## Al2O3 (C2/m), Zr migration by the interstitial mechanism, θ-phase, charge +2
r2SCAN results
migration barrier (along [0 0 1]): 1.81 eV
upper bound on the migration barrier (within the (1 0 0) plane): 2.41 eV
upper bound on the migration barrier (in all three dimensions): 2.91 eV

## β-Ga2O3, fluorine hopping between interstitial positions, q = +1
RPA+ on HSE06's orbitals results
remark: The lowest form's or the saddle's largest moves, in the smaller cell and then in HSE06, add up to over 0.8 Å, so HSE06's value is less sure; At the highest saddle the closed shell isn't the lowest electronic state; In earlier runs, with structures that HSE06 relaxed itself, its barrier was 1.94 eV, so r2SCAN's may not suit this or the later methods; this method missed its lab check
migration barrier (along [0 1 0]): 1.42 eV

## tetragonal TiSrO3 (I4/mcm, No. 140), molybdenum hopping between interstitial positions, q = +6
r2SCAN results
remark: In r2SCAN a form with the displaced host atom further from the guest, or the host further rearranged, lies up to 0.1 eV below the lowest compact form
migration barrier (in all three dimensions): 3.28 eV

## 4H-SiC, beryllium hopping between interstitial positions, q = +2
HSE06 results
remark: this method missed its lab check
migration barrier (within the (0 0 1) plane): 1.96 eV

## α-quartz SiO2 (P3221, No. 154), bromine hopping between interstitial positions, q = -1
r2SCAN results
remark: The lowest form's or the saddle's largest moves, in the smaller cell and then in HSE06, add up to over 0.8 Å, so HSE06's value is less sure
migration barrier (along [0 0 1]): 0.18 eV
upper bound on the migration barrier (in all three dimensions): 1.11 eV

## ZnTe, nitrogen hopping between interstitial positions, q = -1
RPA+ on r²SCAN's orbitals results
remark: The final single points moved r2SCAN's barrier by +0.13 eV, so it depends on the k-points, or on which electronic state a run finds; this method missed its lab check
migration barrier (in all three dimensions): 0.80 eV

## BaSiO3 (P212121, No. 19), barium vacancy hopping, ion charge: 2, path: the easiest
r²SCAN on a learned potential's paths results
migration barrier: 0.77 eV

## ZnO, vacancy-mediated sulfur diffusion on the oxygen sublattice, q = 0
r2SCAN results
remark: In r2SCAN, at the highest saddle, a mostly filled level lies 0.18 eV above the host's conduction edge, so with that method's gap the defect may not hold this charge there
migration barrier (within the (0 0 1) plane): 2.69 eV
top of the highest hop in which the guest moves: 2.22 eV
upper bound on the migration barrier (in all three dimensions): 2.84 eV

## GaAs, silicon hopping between interstitial positions, q = +2
RPA+ on r²SCAN's orbitals results
migration barrier (in all three dimensions): 1.00 eV

## cubic In2O3, oxygen vacancy hopping, ion charge: -2, path: the easiest
r²SCAN on a learned potential's paths results
migration barrier: 0.86 eV

## Si3N4 (P63/m), Hf migration by the interstitial mechanism, β-phase, charge +2, unpaired electrons: 2
r2SCAN results
migration barrier (along [0 0 1]): 0.63 eV

## diamond-cubic C, potassium hopping between interstitial positions, q = +1
CCSD(T) embedded in RPA+ results
remark: r2SCAN's value in the smaller cell, where this and the later corrections are taken, differs from the larger cell's by 0.26 eV; The program warned of close_contact and gap_may_close
migration barrier (in all three dimensions): 2.40 eV

## zinc-blende ZnS, gallium hopping between interstitial positions, q = +3
CCSD(T) embedded in RPA+ results
remark: this method missed its lab check
migration barrier (in all three dimensions): 2.20 eV

## Si, cobalt hopping between interstitial positions, q = +1, unpaired electrons: 2
RPA+ on HSE06's orbitals results
migration barrier (in all three dimensions): 0.66 eV

## stannite CdCu2SiTe4 (I-42m, No. 121), copper vacancy hopping, ion charge: 1, path: the easiest
r²SCAN+rVV10 on a learned potential's paths results
migration barrier: 0.82 eV

## Sn2Gd2O7 (Fd-3m, No. 227), oxygen vacancy hopping, ion charge: -2, path: the easiest
r²SCAN on a learned potential's paths results
migration barrier: 0.82 eV

## HfO2 (Pca21), O migration by the vacancy mechanism, charge: -2, path: the easiest
r²SCAN on a learned potential's paths results
migration barrier: 0.61 eV

## orthorhombic Si2N2O (Cmc21, No. 36), molybdenum hopping between interstitial positions, q = +2, unpaired electrons: 4
HSE06 results
migration barrier (along [0 0 1]): 0.46 eV

## AlFeLa3S7 (P63, No. 173), sulfur vacancy hopping, ion charge: -2, path: the easiest
r²SCAN on a learned potential's paths results
migration barrier: 1.08 eV

## skutterudite Pt4BaGe12, germanium hopping between interstitial positions, path: the easiest
r²SCAN on a learned potential's paths results
migration barrier: 0.52 eV

## rock-salt SrO, strontium vacancy hopping, q = -2
r2SCAN results
remark: not checked against measurements
migration barrier (one hop, over the shortest distance, 3.65 Å): 1.80 eV

## bulk 2H-WSe2 (P63/mmc, No. 194), germanium hopping between interstitial positions, q = +2
HSE06 results
remark: r2SCAN's barrier changed by -0.14 eV from the smaller supercell to the larger, so it may not be converged in the cell's size
migration barrier (within the (0 0 1) plane): 1.11 eV

## hexagonal La2O3 (P-3m1, No. 164), copper hopping between interstitial positions, q = +2, unpaired electrons: 1
r2SCAN results
remark: The lowest form's or the saddle's largest moves, in the smaller cell and then in HSE06, add up to over 0.8 Å, so HSE06's value is less sure
migration barrier (within the (0 0 1) plane): 0.60 eV
upper bound on the migration barrier (in all three dimensions): 1.51 eV

## AlAs, magnesium hopping between interstitial positions, q = +2
HSE06 results
migration barrier (in all three dimensions): 1.04 eV

## zinc-blende BAs (F-43m, No. 216), vacancy-mediated hafnium diffusion on the boron sublattice, q = -2
r2SCAN results
remark: In r2SCAN the search met a form with two or more host atoms on other elements' sites, 1.5 eV under the path's top; In r2SCAN, at the lowest form, the triplet lies only +0.37 eV from the closed shell before it relaxes, and it has a path only in the smaller cell
migration barrier (in all three dimensions): 3.19 eV

## MgO, titanium hopping between interstitial positions, q = +4
HSE06 results
remark: In r2SCAN another form that isn't compact lies up to 0.3 eV below the one that the barrier counts from; this method missed its lab check
migration barrier (in all three dimensions): 2.43 eV

## bulk 2H-MoS2, silver hopping between interstitial positions, q = +1
r2SCAN results
remark: this method missed its lab check
migration barrier (within the (0 0 1) plane): 0.49 eV

## Ge, Be migration by the interstitial mechanism, diamond-cubic, charge +2
r2SCAN results
migration barrier (in all three dimensions): 0.13 eV

## CdTe, tungsten hopping between interstitial positions, q = +1, unpaired electrons: 3
r2SCAN results
remark: The search reached its limit of time before it had tried every likely hop, so a lower path is likelier than usual; If the spin changes on the way, to 5 unpaired electrons, the barrier in r2SCAN could be as low as 0.75 eV
migration barrier (in all three dimensions): 0.88 eV

## zircon-type HfSiO4, helium hopping between interstitial positions, q = 0
RPA+ on HSE06's orbitals results
remark: this method missed its lab check
migration barrier (along [0 0 1]): 0.06 eV

## InZr2Te4 (P2/m), Te migration by the vacancy mechanism, path: the easiest
r²SCAN+rVV10 on a learned potential's paths results
migration barrier: 1.09 eV

## LiTaO3 (R3c), Pd migration by the interstitial mechanism, rhombohedral, charge +2, unpaired electrons: 2
HSE06 results
remark: If the spin changes on the way, to 0 unpaired electrons, the barrier in r2SCAN could be as low as 1.75 eV; If the spin changes on the way, to 0 unpaired electrons, the barrier in HSE06 could be as low as 1.71 eV
migration barrier (in all three dimensions): 2.32 eV